Relaxed structures from a DFT study of Na on Sc's site in ScAl7N8 (Cm)

They can include metastable forms and reference structures, such as a clean host or a free molecule. Learned potentials proposed many of the starting structures, and made any amorphous part.

A periodic cell (Al28N32NaSc3, net moment 2 μB), relaxed in HSE06:
64
Lattice="-5.0116 6.3218 5.4805 5.0116 6.3218 -5.4805 -5.0257 6.3218 -5.484" pbc="T T T"
Al 0.02 11.044 -8.251
N -0.621 9.477 -7.404
Al -2.496 9.486 -7.334
Al -2.442 12.631 -7.301
N -0.523 12.632 -7.285
Al -2.521 15.789 -7.319
N -2.818 6.337 -5.497
Al -0.036 6.316 -5.457
N 1.951 6.317 -5.472
Al -4.941 9.511 -5.497
N -3.017 9.483 -5.47
Sc -0.014 9.497 -5.483
N 2.05 9.477 -5.483
Sc -5.024 12.645 -5.483
N -2.956 12.64 -5.473
N -3.026 15.8 -5.469
Al -4.993 15.838 -5.434
Al -2.446 7.867 -4.55
N -0.549 7.835 -4.482
Al 2.469 7.892 -4.541
N -5.6 10.953 -4.512
Al -2.466 11.077 -4.53
N -0.583 11.159 -4.469
Al -2.478 14.214 -4.535
N -5.599 14.303 -4.508
N -5.628 17.26 -4.474
N -5.665 8.125 -4.415
N -3.075 4.723 -2.725
Al 0.037 4.765 -2.742
N 1.937 4.754 -2.719
Al -4.953 7.884 -2.683
N -3.065 7.902 -2.729
Al 0.029 7.877 -2.718
N 1.934 7.874 -2.713
Al -4.993 11.024 -2.748
N -3.092 11.029 -2.73
Al 0.064 11.022 -2.727
Al -4.997 14.25 -2.747
N -3.09 14.242 -2.728
N -0.698 12.642 -2.106
N -0.622 6.313 -1.925
N -5.644 9.459 -1.948
N -5.513 12.631 -1.858
Al -2.447 3.161 -1.831
N -0.519 3.156 -1.821
Al -2.506 6.305 -1.844
Al -2.437 9.473 -1.822
N -0.521 9.474 -1.812
Al -7.439 12.643 -1.813
Al -2.605 12.636 -1.836
Al -4.972 6.316 0.04
N -3.023 6.314 0.02
Sc -5.032 9.484 -0.002
N -2.974 9.473 -0.01
Al -2.46 4.716 0.941
Al -2.453 7.92 0.935
Al -7.499 11.101 0.927
Al -2.431 11.05 0.935
N -5.597 7.807 0.999
N -5.593 11.131 0.992
Al -4.944 7.932 2.734
N -3.058 4.745 2.758
N -3.06 7.889 2.752
Na -4.996 6.37 5.433

A periodic cell (Al28N32NaSc3, charge +1, net moment 3 μB), relaxed in HSE06:
64
Lattice="-5.0116 6.3218 5.4805 5.0116 6.3218 -5.4805 -5.0257 6.3218 -5.484" pbc="T T T"
Al 0.069 11.065 -8.166
N -0.627 9.499 -7.433
Al -2.509 9.492 -7.337
Al -2.446 12.645 -7.302
N -0.521 12.643 -7.292
Al -0.013 6.323 -5.464
N 1.983 6.322 -5.473
Al -4.938 9.511 -5.495
N -3.011 9.484 -5.475
Sc -0.029 9.487 -5.49
N 2.037 9.482 -5.488
Sc -5.025 12.64 -5.479
N -2.957 12.643 -5.478
Al -4.937 15.772 -5.497
N -3.011 15.804 -5.474
N -0.568 7.825 -4.496
Al -2.465 7.876 -4.546
Al 2.483 7.912 -4.542
N -5.599 10.955 -4.511
Al -2.468 11.08 -4.532
N -0.581 11.158 -4.481
Al -2.466 14.207 -4.535
N -5.6 14.329 -4.512
N -5.65 8.122 -4.419
N -5.648 17.167 -4.421
N -3.058 4.731 -2.725
Al 0.03 4.768 -2.734
N 1.936 4.762 -2.722
Al -4.944 7.898 -2.688
N -3.059 7.912 -2.725
Al 0.03 7.876 -2.734
N 1.934 7.883 -2.722
Al -4.993 11.032 -2.748
N -3.089 11.042 -2.729
Al 0.072 11.031 -2.744
N -3.089 14.248 -2.733
Al -4.993 14.254 -2.749
N -0.683 12.645 -2.104
N -5.637 9.465 -1.952
N -0.612 6.322 -1.922
Al -7.519 9.474 -1.854
Al -2.59 12.646 -1.85
Al -2.437 3.158 -1.826
N -0.516 3.16 -1.821
Al -2.491 6.322 -1.839
Al -2.437 9.485 -1.827
N -0.515 9.483 -1.822
Al -7.454 12.644 -1.822
N -5.526 12.643 -1.849
Al -4.965 6.323 0.043
N -3.018 6.322 0.017
Sc -5.038 9.475 -0.009
N -2.97 9.485 -0.007
N -7.886 12.644 -0.006
Na -0.056 12.642 -0.021
Al -2.459 4.72 0.934
Al -2.46 7.924 0.934
Al -7.476 11.09 0.935
Al -2.529 11.055 0.938
N -5.591 7.809 0.999
N -5.579 11.142 0.985
Al -4.939 7.937 2.736
N -3.055 4.749 2.752
N -3.054 7.894 2.752

A periodic cell (Al28N32NaSc3, net moment 2 μB), relaxed in DD-RSH-CAM:
64
Lattice="-5.0116 6.3218 5.4805 5.0116 6.3218 -5.4805 -5.0257 6.3218 -5.484" pbc="T T T"
Al 0.019 11.041 -8.254
N -0.622 9.476 -7.405
Al -2.495 9.487 -7.336
Al -2.44 12.631 -7.301
N -0.524 12.632 -7.285
Al -2.519 15.789 -7.319
N -2.818 6.337 -5.497
Al -0.039 6.316 -5.454
N 1.951 6.317 -5.471
Al -4.94 9.515 -5.498
N -3.018 9.483 -5.47
Sc -0.014 9.496 -5.484
N 2.051 9.477 -5.482
Sc -5.022 12.646 -5.482
N -2.954 12.64 -5.473
N -3.026 15.8 -5.469
Al -4.995 15.839 -5.43
Al -2.444 7.865 -4.551
N -0.549 7.834 -4.481
Al 2.464 7.891 -4.542
N -5.6 10.952 -4.512
Al -2.463 11.078 -4.53
N -0.583 11.159 -4.468
Al -2.475 14.214 -4.535
N -5.6 14.302 -4.507
N -5.627 17.259 -4.473
N -5.667 8.126 -4.415
N -3.076 4.722 -2.726
Al 0.037 4.768 -2.744
N 1.936 4.754 -2.719
Al -4.953 7.886 -2.68
N -3.067 7.901 -2.73
Al 0.028 7.876 -2.719
N 1.933 7.874 -2.714
Al -4.994 11.022 -2.749
N -3.093 11.03 -2.73
Al 0.064 11.019 -2.73
N -3.09 14.241 -2.728
Al -4.998 14.251 -2.748
N -0.701 12.642 -2.106
N -0.622 6.314 -1.925
N -5.644 9.459 -1.948
N -5.513 12.631 -1.859
Al -2.447 3.162 -1.831
N -0.519 3.156 -1.822
Al -2.505 6.304 -1.845
Al -2.435 9.473 -1.822
N -0.522 9.475 -1.813
Al -7.437 12.643 -1.81
Al -2.612 12.636 -1.836
Al -4.974 6.316 0.043
N -3.023 6.313 0.02
Sc -5.03 9.486 -0.002
N -2.972 9.472 -0.011
Al -2.458 4.715 0.941
Al -2.451 7.921 0.935
Al -2.426 11.048 0.936
Al -7.498 11.103 0.926
N -5.596 7.808 0.999
N -5.593 11.133 0.993
Al -4.944 7.934 2.73
N -3.059 4.745 2.758
N -3.062 7.89 2.752
Na -4.995 6.368 5.435

A periodic cell (Al28N32NaSc3, charge +1, net moment 3 μB), relaxed in DD-RSH-CAM:
64
Lattice="-5.0116 6.3218 5.4805 5.0116 6.3218 -5.4805 -5.0257 6.3218 -5.484" pbc="T T T"
Al 0.071 11.063 -8.162
N -0.627 9.5 -7.435
Al -2.507 9.492 -7.338
Al -2.445 12.644 -7.301
N -0.52 12.643 -7.293
Al -0.023 6.323 -5.463
N 1.985 6.322 -5.473
Al -4.935 9.516 -5.497
N -3.011 9.484 -5.476
Sc -0.029 9.487 -5.49
N 2.038 9.482 -5.488
Sc -5.024 12.64 -5.477
N -2.955 12.643 -5.477
Al -4.934 15.768 -5.498
N -3.01 15.804 -5.474
Al -2.461 7.867 -4.55
N -0.564 7.826 -4.494
Al 2.473 7.913 -4.542
N -5.599 10.953 -4.512
Al -2.465 11.08 -4.532
N -0.58 11.159 -4.48
Al -2.463 14.207 -4.535
N -5.599 14.33 -4.513
N -5.656 8.125 -4.417
N -5.654 17.164 -4.419
Al -4.994 14.256 -2.751
N -3.058 4.732 -2.727
Al 0.03 4.771 -2.734
N 1.935 4.763 -2.722
Al -4.942 7.9 -2.683
N -3.059 7.911 -2.726
Al 0.029 7.874 -2.735
N 1.934 7.883 -2.722
Al -4.993 11.031 -2.75
N -3.09 11.041 -2.73
Al 0.074 11.028 -2.747
N -3.09 14.247 -2.733
N -0.688 12.645 -2.106
N -5.637 9.464 -1.954
N -0.612 6.322 -1.922
Al -7.517 9.475 -1.855
N -5.523 12.643 -1.852
Al -2.6 12.646 -1.851
Al -2.436 3.159 -1.827
N -0.516 3.159 -1.821
Al -2.49 6.322 -1.84
Al -2.436 9.484 -1.827
N -0.515 9.484 -1.822
Al -7.453 12.644 -1.812
Al -4.966 6.323 0.047
N -3.016 6.322 0.018
Sc -5.038 9.475 -0.009
N -2.97 9.485 -0.008
N -7.888 12.644 -0.006
Na -0.055 12.64 -0.019
Al -2.457 4.719 0.935
Al -2.457 7.925 0.935
Al -7.472 11.1 0.93
Al -2.538 11.055 0.938
N -5.591 7.808 1.001
N -5.575 11.141 0.987
Al -4.936 7.939 2.733
N -3.055 4.749 2.752
N -3.054 7.894 2.752
